First-principles data

| Formula | System | Method | Mo 3d5/2 core-level binding energy (CLBE, Fermi-level reference, aligned to one measured peak) [eV] | ΔBE(Mo 3d5/2) vs. the substrate peak [eV] | Initial-state Mo 3d5/2 chemical shift referenced to the substrate signal [eV] | Mo 3d5/2 XPS shift due to final-state effects, measured from the substrate's own peak [eV] |
|---|---|---|---|---|---|---|
| bare Mo(110) slab | surface Mo atom (bonded to 10 Mo, and to 2 N of the adsorbate; level with the adsorbate-free surface's top heavy atom; one of 2 alike) beside intact adsorbed N2, at a coverage of 0.89/nm² | r2SCAN ΔSCF on r2SCAN+rVV10 geometries | 227.94 | 0.04 | 0.21 | -0.17 |